Simulation summary

Task: estimate the harmonic transition-state theory on RPBE//rev-vdW-DF2 result for the dissociation of adsorbed SiH(CH3)3 into adsorbed Si(CH3)3 and H on Br-precovered Mo(110) (5.3 Br atoms per nm²) (1.12 nm² cell) (remark: the layer rearranges into a higher form than its reference, and a lower one may exist; any barrier to entering the layer is left out; may be too fast, as any rise to the separated fragments isn't counted).
Answer: log10 of the probability of reaction per impinging gas molecule at 300 °C, provided the layer does not block it -15.4

Q: What does harmonic transition-state theory on optB88-vdW//rev-vdW-DF2 give for the dissociation of adsorbed CH3CH2I into adsorbed CH3CHI and H on O-precovered Ru(0001) (9.8 O atoms per nm²) (1.02 nm² cell) (remark: the same calculation in rev-vdW-DF2 missed its lab check on clean surfaces' barriers; the layer rearranges into a higher form than its reference, and a lower one may exist; any barrier to entering the layer is left out)?
A: The log10 of the probability of reaction per impinging gas molecule at 300 °C, provided the layer does not block it is -5.2.

Task: estimate the harmonic transition-state theory on optB88-vdW//rev-vdW-DF2 result for IrCl(CO)3* → Ir(CO)3* + Cl* on Ir(111) precovered with 5.8 CH3/nm² (1.03 nm² cell) (remark: the same calculation in rev-vdW-DF2 missed its lab check on clean surfaces' barriers; no saddle, as the path falls straight to the products; may be too fast, as any rise to the separated fragments isn't counted).
Answer: log10 of the probability of reaction per impinging gas molecule at 300 °C, provided the layer does not block it 0.0